Calculated properties

Q: What does r²SCAN give for an O atom (bonded to 3 Ga; 3.33 Å from the defect) (the higher in shift of 2 such) at an O vacancy (charge +2; the missing O was bonded to 3 Ga; nearest metals Ga at 1.7 Å, Ga at 2.0 Å, Ga at 2.8 Å, Ga at 3.3 Å and Ga at 3.3 Å) in a-Ga2O3 (remark: not checked against measurements; a learned potential made the glass; includes a lasting rearrangement of the glass; without the cell's charged background, about 0.2 eV higher per unit of positive charge; with the core hole its sign may differ)?
A: The initial-state O 1s core-level shift (CLS) from the mean O binding energy in the defect-free film is 0.53 eV and the initial-state O 1s core-level binding energy shift relative to the same atom in the defect-free structure is 0.35 eV.

Task: estimate the r²SCAN result for an O atom (bonded to 3 In; 3.84 Å from the defect) at an O vacancy holding one H (charge +1; as H on metal; the missing O was bonded to 4 In; nearest metals In at 2.0 Å, In at 2.4 Å, In at 2.4 Å, In at 2.9 Å and In at 3.4 Å) in amorphous indium zinc oxide with an atomic In:Zn ratio of 5:1 (remark: not checked against measurements; a learned potential made the glass; without the cell's charged background, about 0.2 eV higher per unit of positive charge; with the core hole its sign may differ).
Answer: initial-state O 1s core-level shift (CLS) from the mean O binding energy in the defect-free film 0.27 eV and initial-state O 1s core-level binding energy shift relative to the same atom in the defect-free structure 0.04 eV

Q: What does r²SCAN give for an O atom (bonded to 3 In; 2.75 Å from the defect) at an O vacancy holding one H (charge +1; as H on metal; the missing O was bonded to 4 In; nearest metals In at 2.0 Å, In at 2.2 Å, In at 2.2 Å, In at 2.3 Å and Ga at 3.3 Å) in a-InGaZnO (In:Ga:Zn = 3:2:1) (remark: not checked against measurements; a learned potential made the glass; without the cell's charged background, about 0.2 eV higher per unit of positive charge; with the core hole its sign may differ)?
A: The initial-state O 1s core-level shift (CLS) from the mean O binding energy in the defect-free film is -0.27 eV and the initial-state O 1s core-level binding energy shift relative to the same atom in the defect-free structure is 0.10 eV.

Task: estimate the r²SCAN result for an O atom (bonded to 3 Ga; 3.19 Å from the defect) at an O vacancy (charge +2; the missing O was bonded to 1 In and 2 Ga; nearest metals Ga at 2.1 Å, Ga at 2.4 Å, In at 2.5 Å, Ga at 3.6 Å and Ga at 3.6 Å) in amorphous indium gallium oxide with an atomic In:Ga ratio of 1:5 (remark: not checked against measurements; a learned potential made the glass; includes a lasting rearrangement of the glass; without the cell's charged background, about 0.2 eV higher per unit of positive charge; with the core hole its sign may differ).
Answer: initial-state O 1s core-level shift (CLS) from the mean O binding energy in the defect-free film 0.17 eV and initial-state O 1s core-level binding energy shift relative to the same atom in the defect-free structure 0.26 eV

Q: What does r²SCAN give for an O atom (bonded to 2 In, 1 Ga and 1 Zn; to 1 In, 2 Ga and 1 Zn without the defect; 3.51 Å from the defect) at interstitial H (charge +1; as a hydroxyl; nearest metals Ga at 2.5 Å, In at 2.6 Å, Zn at 2.7 Å, In at 2.8 Å and Ga at 2.8 Å) in amorphous In-Ga-Zn oxide (In:Ga:Zn = 2:3:1) (remark: not checked against measurements; a learned potential made the glass; without the cell's charged background, about 0.2 eV higher per unit of positive charge; with the core hole its sign may differ)?
A: The initial-state O 1s core-level shift (CLS) from the mean O binding energy in the defect-free film is 0.00 eV and the initial-state O 1s core-level binding energy shift relative to the same atom in the defect-free structure is 0.00 eV.

Task: estimate the r²SCAN result for an O atom (of a hydroxyl; neighbours Zn at 1.97 Å (which has 4 O), Zn at 2.06 Å (3 O), Zn at 2.36 Å (5 O); H at 0.984 Å; 0.98 Å from the defect) at interstitial H (charge -1; as a hydroxyl; nearest metals Zn at 2.5 Å, Zn at 2.6 Å, Zn at 2.7 Å, Zn at 2.8 Å and Zn at 2.9 Å) in amorphous gallium zinc oxide with an atomic Ga:Zn ratio of 1:5 (remark: not checked against measurements; a learned potential made the glass; metals trap two of the electrons, and in HSE06 such forms are almost never as stable as charge +1; includes a lasting rearrangement of the glass; without the cell's charged background, about 0.2 eV higher per unit of positive charge; with the core hole its sign may differ).
Answer: initial-state O 1s core-level shift (CLS) from the mean O binding energy in the defect-free film 0.35 eV and initial-state O 1s core-level binding energy shift relative to the same atom in the defect-free structure 0.90 eV

Q: What does r²SCAN give for an O atom (bonded to 3 In and 1 Ga; 2.57 Å from the defect) at an O vacancy with one H 2.8 Å away (charge -1; as H on metal; the missing O was bonded to 2 In and 2 Ga; the metals nearest to the vacant site are In at 1.8 Å, Ga at 1.9 Å, In at 2.2 Å, Ga at 2.5 Å and Ga at 3.6 Å) in amorphous In-Ga oxide (In:Ga = 2:1) (remark: not checked against measurements; a learned potential made the glass; metals trap two of the electrons, and in HSE06 such forms are almost never as stable as charge +1; includes a lasting rearrangement of the glass; without the cell's charged background, about 0.2 eV higher per unit of positive charge; with the core hole its sign may differ)?
A: The initial-state O 1s core-level shift (CLS) from the mean O binding energy in the defect-free film is 0.39 eV and the initial-state O 1s core-level binding energy shift relative to the same atom in the defect-free structure is 0.07 eV.

Task: estimate the r²SCAN result for an O vacancy holding two H (charge +2) in a-InGaZnO4 obtained at a quenching rate of 3 K ps⁻¹ (remark: not checked against measurements; a learned potential made the glass; without the cell's charged background, about 0.2 eV higher per unit of positive charge; with the core hole its sign may differ; some sites include a lasting rearrangement of the glass).
Answer: initial-state O 1s BE shift (avg. over non-OH O within 4 Å of the defect vs. same atoms without it, avg. of 8 sites) 0.16 eV, initial-state O 1s ⟨E_B(with defect) − E_B(without defect)⟩ over the same non-OH O atoms within 4 Å of the defect (minimum of 8 sites) 0.02 eV and highest of 8 per-site averages of the initial-state O 1s XPS binding energy shift for non-hydroxyl oxygen within 4 Å of the defect, with respect to the same atoms in its absence 0.24 eV

Q: What does r²SCAN give for an O atom (bonded to 1 In and 2 Zn; to 1 In and 3 Zn without the defect; 3.51 Å from the defect) at an O vacancy (charge 0; the missing O was bonded to 4 Zn; nearest metals Zn at 1.2 Å, Zn at 1.5 Å, Zn at 2.6 Å, Zn at 3.0 Å and Zn at 3.0 Å) in amorphous indium zinc oxide with an atomic In:Zn ratio of 1:3 (remark: not checked against measurements; a learned potential made the glass; it may ionize in a larger cell; includes a lasting rearrangement of the glass; with the core hole its sign may differ)?
A: The initial-state O 1s core-level shift (CLS) from the mean O binding energy in the defect-free film is -0.64 eV and the initial-state O 1s core-level binding energy shift relative to the same atom in the defect-free structure is -0.09 eV.

Q: What does r²SCAN give for an O atom (bonded to 1 In, 1 Ga and 1 Zn; 2.50 Å from the defect) at an O vacancy with one H 3.5 Å away (charge -1; as H on metal; the missing O was bonded to 1 In, 1 Ga and 1 Zn; the metals nearest to the vacant site are Zn at 1.7 Å, In at 1.9 Å, In at 2.4 Å, Zn at 3.3 Å and In at 3.4 Å) in a-InGaZnO (In:Ga:Zn = 2:1:2) (remark: not checked against measurements; a learned potential made the glass; it may ionize in a larger cell; metals trap two of the electrons, and in HSE06 such forms are almost never as stable as charge +1; without the cell's charged background, about 0.2 eV higher per unit of positive charge; with the core hole its sign may differ)?
A: The initial-state O 1s core-level shift (CLS) from the mean O binding energy in the defect-free film is -0.26 eV and the initial-state O 1s core-level binding energy shift relative to the same atom in the defect-free structure is -0.05 eV.

Task: estimate the r²SCAN result for an O atom (bonded to 3 In and 1 Ga; 3.42 Å from the defect) at an O vacancy (charge +2; the missing O was bonded to 2 In and 1 Zn; nearest metals Zn at 2.4 Å, Zn at 2.6 Å, In at 2.7 Å, In at 3.0 Å and In at 3.1 Å) in a-InGaZnO (In:Ga:Zn = 2:1:3) (remark: not checked against measurements; a learned potential made the glass; without the cell's charged background, about 0.2 eV higher per unit of positive charge; with the core hole its sign may differ).
Answer: initial-state O 1s core-level shift (CLS) from the mean O binding energy in the defect-free film 0.31 eV and initial-state O 1s core-level binding energy shift relative to the same atom in the defect-free structure 0.00 eV

Task: estimate the r²SCAN result for an O atom (bonded to 3 In; to 3 In and 1 Zn without the defect; 1.89 Å from the defect) at an O vacancy (charge +2; the missing O was bonded to 4 In; nearest metals In at 2.4 Å, In at 2.5 Å, In at 2.5 Å, In at 2.7 Å and Zn at 3.5 Å) in amorphous indium zinc oxide with an atomic In:Zn ratio of 2:1 (remark: not checked against measurements; a learned potential made the glass; without the cell's charged background, about 0.2 eV higher per unit of positive charge; with the core hole its sign may differ).
Answer: initial-state O 1s core-level shift (CLS) from the mean O binding energy in the defect-free film -0.09 eV and initial-state O 1s core-level binding energy shift relative to the same atom in the defect-free structure -0.28 eV